{"compound": "reaction Rh(Cp)* → Rh* + (Cp)* on Rh(111) precovered with 7.9 CO per nm²", "system": "A = 1.01 nm²", "method": "rev-vdW-DF2", "remark": "a lower path may have been missed; DFT didn't follow the whole path", "Rh-C distance in the transition state (breaking bond) [Å]": 2.66, "magnitude of the transition state's imaginary frequency (rigid slab) [cm-1]": 36, "net Bader charge on the adsorbate in the transition state [e]": 0.80, "zero-point correction to the forward barrier [eV]": -0.06}
{"compound": "uncovered (0001) face of cobalt", "system": "Cl atom (in Cl2MoO; bonded to Mo, and to Co of the surface) of the adsorbed product of the step MoO2Cl2 → MoOCl2* + O*, adsorption density 1.19 nm⁻²", "method": "r2SCAN on r2SCAN+rVV10 geometries", "remark": "the product may have lower forms", "Bader charge of Cl (ground state) [e]": -0.52, "Bader charge of Cl (with the core hole, counting its charge) [e]": -0.02, "adsorbate's gain of Bader electrons with the core hole (which overstates the charge transfer)": 0.74}
{"compound": "reaction Ru(acac)3(g) + 3 chd(g) → Ru(s) + 9/2 cyclo[CH2CH2CH2CH2CHCH](g) + 6 CO(g)", "system": "acac: acetylacetonate, chd: 1,3-cyclohexadiene", "method": "optB88-vdW//rev-vdW-DF2", "remark": "this method missed its lab check, putting depositions too far uphill", "electronic reaction energy [eV]": 3.32, "reaction free energy with each gas at 1 bar (200 °C) [eV]": -1.59, "reaction free energy with each gas at 1 bar (300 °C) [eV]": -2.53, "reaction free energy with each gas at 1 bar (400 °C) [eV]": -3.46}
{"compound": "gaseous LuCl", "system": "name: lutetium monochloride", "method": "CCSD(T)//ωB97X-D3(BJ)", "remark": "not checked against measurements; includes a large, rough spin-orbit shift; more diffuse functions might bind the anion more", "adiabatic electron affinity [eV]": 0.38, "anion vertical detachment energy [eV]": 0.38}
{"compound": "tetragonal (P42/nmc) ZrO2 with Be on 3.12% of the cation sites and compensating vacancies on 1.56% of the O sites", "system": "clamped to the polar phase's (111) plane at -2% biaxial strain, in its own lowest orientation, one quasi-random Zr31BeO63 cell", "method": "r2SCAN+rVV10", "density [g/cm³]": 5.983, "effective polar phonon frequency [cm-1]": 228}
{"compound": "TiAlN2", "space_group": "No. 141", "system": "H bound to the Ti vacancy, H neighboring 1 N, after a single Al hop from its own site to one normally held by Ti", "method": "RPBE on rescaled r2SCAN geometries", "remark": "not checked against measurements; the lone vacancy reconstructs, with one Al atom moved from its own site to a site of Ti", "binding energy of interstitial H to the vacancy (positive if they attract, without zero-point energy) [eV]": 2.01, "binding energy of interstitial H to the vacancy (positive if they attract, with zero-point energy from r2SCAN) [eV]": 1.99}
{"compound": "wurtzite BeO alloyed with Zn at 4.17% of the cation sites", "system": "zero pressure, one Be46Zn2O48 SQS", "method": "r2SCAN+rVV10", "remark": "the same calculation in HSE06 missed its lab check", "calculated band gap (counting any defect levels) [eV]": 7.3}
{"compound": "amorphous SiO2 surface with a coverage of 4.1 OH/nm²", "system": "etch step (*O)SiF3 + HCOOH(g) → *OH + SiF3(OCHO)(g) (HCOOH breaking the last Si-O back bond; once the site has reacted with 2 HF), Si site, reactant r(Si-F) = 1.56, 1.57, 1.57 Å and r(Si-O) = 1.60 Å, rupture of the 1.60 Å bond, A_cell = 1.45 nm²", "method": "HSE06-D3(BJ)//r2SCAN+rVV10", "remark": "not checked against measurements; a better way to the gas may need less; one patch of a glass that a learned potential made; one site of one small amorphous model; the surface is metastable, as it has a lower form", "desorption energy of the gaseous product [eV]": 0.38}